Calculations on a native nitrogen interstitial in beta-silicon nitride (charge +2, spin 1/2, about Cs symmetry, nucleus: N with 3 Si at 1.67 to 1.74 Å, 2.57 Å from the atom with the most spin) with PBEsol on HSE06 geometries yield an isotropic part of the nitrogen-14 hyperfine tensor of 9.38 MHz, a ¹⁴N dipolar HFCC A_dip (A∥ = A_iso + 2A_dip) of 4.57 MHz, a ¹⁴N nuclear quadrupole coupling constant of -1.46 MHz and a ∫(ρ↑ − ρ↓) dV over the atom's Voronoi cell of 0.085 electrons.
Calculations on gallium on the nitrogen site in gallium nitride (GaN) (charge +3, spin 1/2, about Cs symmetry, nucleus: N with 4 Ga at 1.93 to 1.96 Å, 2.91 Å from the atom with the most spin, mean of 2 alike) with PBEsol on HSE06 geometries (remark: this charge is never the stable one) yield an isotropic part of the nitrogen-14 hyperfine tensor of 22.1 MHz, a ¹⁴N dipolar HFCC A_dip (A∥ = A_iso + 2A_dip) of 4.47 MHz, a ¹⁴N nuclear quadrupole coupling constant of 0.42 MHz and a ∫(ρ↑ − ρ↓) dV over the atom's Voronoi cell of 0.092 electrons.
With r2SCAN on HSE06 geometries, we obtain for a pair made of a silicon vacancy and oxygen on the nitrogen site in sinoite (disilicon dinitride oxide) (charge -2, spin 1/2, about C1 symmetry, nucleus: N with 2 Si at 1.64 Å, 2.73 Å from the atom with the most spin) (remark: in a test radical the isotropic part was over 25% off the all-electron value) an isotropic part of the nitrogen-14 hyperfine tensor of 41.7 MHz and a ¹⁴N dipolar HFCC A_dip (A∥ = A_iso + 2A_dip) of 9.91 MHz.
With PBEsol on HSE06 geometries, we obtain for carbon incorporated on the aluminum sublattice in aluminum nitride (AlN) (charge +2, spin 1/2, about Cs symmetry, nucleus: N with 3 Al at 1.88 to 1.90 Å, with the most spin) an isotropic part of the nitrogen-14 hyperfine tensor of 18.5 MHz, a ¹⁴N dipolar HFCC A_dip (A∥ = A_iso + 2A_dip) of 32.4 MHz, a ¹⁴N nuclear quadrupole coupling constant of 5.07 MHz and a ∫(ρ↑ − ρ↓) dV over the atom's Voronoi cell of 0.719 electrons.
Calculations on carbon incorporated on the nitrogen sublattice in boron nitride (BN) in F-43m, #216 (charge 0, spin 1/2, about C3v symmetry, nucleus: N with 4 B at 1.56 to 1.59 Å, 2.5 Å from the atom with the most spin, mean of 3 alike) with HSE yield an isotropic part of the nitrogen-14 hyperfine tensor of 6.72 MHz, a ¹⁴N dipolar HFCC A_dip (A∥ = A_iso + 2A_dip) of 3.21 MHz, a ¹⁴N nuclear quadrupole coupling constant of 0.31 MHz, an asymmetry parameter of the electric-field-gradient (EFG) tensor of 0.14, a ∫(ρ↑ − ρ↓) dV over the atom's Voronoi cell of 0.051 electrons and an integrated s spin density inside the atomic PAW sphere of 0.003 electrons.
With HSE, we obtain for a pair made of tin incorporated on the silicon sublattice and nitrogen incorporated on the oxygen sublattice in alpha-quartz silica (charge 0, spin 1/2, about C1 symmetry, nucleus: N with 1 Si at 1.71 Å and 1 Sn at 1.99 Å, part of the defect and with the most spin) an isotropic part of the nitrogen-14 hyperfine tensor of 22.2 MHz, a ¹⁴N dipolar HFCC A_dip (A∥ = A_iso + 2A_dip) of 40.6 MHz, a ¹⁴N nuclear quadrupole coupling constant of 4.95 MHz, an asymmetry parameter of the electric-field-gradient (EFG) tensor of 0.74, a ∫(ρ↑ − ρ↓) dV over the atom's Voronoi cell of 0.915 electrons and an integrated s spin density inside the atomic PAW sphere of 0.019 electrons.
With PBEsol on HSE06 geometries, we obtain for the nitrogen interstitial in bixbyite indium oxide (charge 0, spin 1/2, about C1 symmetry, nucleus: N with 1 O at 1.34 Å and 3 In at 2.13 to 2.40 Å, part of the defect and with the most spin) an isotropic part of the nitrogen-14 hyperfine tensor of 11.8 MHz, a ¹⁴N dipolar HFCC A_dip (A∥ = A_iso + 2A_dip) of 24.8 MHz, a ¹⁴N nuclear quadrupole coupling constant of -5.06 MHz and a ∫(ρ↑ − ρ↓) dV over the atom's Voronoi cell of 0.495 electrons.